DFT results

r2SCAN+rVV10 gives atomic H adsorbed on Ru(0001), with a full layer of H in fcc hollows (adsorbate density 0.99 nm^-2) a shortest H-Ru bond length between adsorbate and surface of 1.59 Å.